Calculations on Li₂Pb in Cmcm with LAK yield an average DOS within approximately ±0.2 eV of the Fermi level of 0.248 states/eV per atom.
Calculations on La2Ag4ZnIn3 in Amm2 (+6.75% shear strain between [100] and [010]) with DFT (LDA) yield an average DOS within approximately ±0.2 eV of the Fermi level of 0.679 states/eV per atom.
With DFT (LDA), we obtain for YCoC₂ in Amm2 an average DOS within approximately ±0.2 eV of the Fermi level of 0.382 states/eV per atom and an average Fermi velocity of 2.445 10⁵ m/s.
With rev-vdW-DF2, we obtain for Heusler ScPd₂Sn an average DOS within approximately ±0.2 eV of the Fermi level of 0.510 states/eV per atom and an average Fermi velocity of 4.913 10⁵ m/s.
Calculations on FeNi₂Te₄ in C2/m (+3% biaxial strain in the (001) plane, other dimensions held) with DFT-r2SCAN yield an average DOS within approximately ±0.2 eV of the Fermi level of 0.635 states/eV per atom, a spin polarisation in the vicinity of the Fermi level of -26.40 %, a largest local magnetic moment (spin contribution) of 2.916 Bohr magnetons, an E_strained − E_unstrained of -56.57 meV/atom and a mean in-plane normal stress in the tension-positive convention of -0.160 GPa.
With DFT-PBEsol, we obtain for TiVTaS₆ in P3m1 an average DOS within approximately ±0.2 eV of the Fermi level of 0.421 states/eV per atom, a spin polarisation in the vicinity of the Fermi level of 27.54 % and a largest local magnetic moment (spin contribution) of 1.309 Bohr magnetons.
With DFT-r2SCAN, we obtain for GaAu₂Sb in R3̄m an average DOS within approximately ±0.2 eV of the Fermi level of 0.412 states/eV per atom and an average Fermi velocity of 11.43 10⁵ m/s.
Calculations on AlB2-type VB₂ in P6/mmm with GW (G₀W₀@PBEsol) yield an average DOS within approximately ±0.2 eV of the Fermi level of 0.415 states/eV per atom and an average Fermi velocity of 5.270 10⁵ m/s.
Calculations on Mg₄ZnCu₃ in P4/mmm with DFT (LDA) yield an average DOS within approximately ±0.2 eV of the Fermi level of 0.261 states/eV per atom.
Calculations on IrB₂ in Pmmn with DFT-r2SCAN yield an average DOS within approximately ±0.2 eV of the Fermi level of 0.261 states/eV per atom.
With DFT-r2SCAN, we obtain for Mg₂GaAl₂ in P2/m an average DOS within approximately ±0.2 eV of the Fermi level of 0.363 states/eV per atom, a Drude ħω_p (rms average over x, y and z) of 8.999 eV and a ρ0λ averaged over transport directions of 7.977 10⁻¹⁶ Ω m².
Calculations on HfZr3C in Pm-3m (on the lattice of HfZr3O) with HISS yield an average DOS within approximately ±0.2 eV of the Fermi level of 0.971 states/eV per atom.